Computed values

Calculations on Rb2PdF3Cl (Amm2, no. 38) (lattice fixed to that of K2PdF3Cl) with SevenNet-0 (machine-learned potential) yield a K0 of 30 GPa.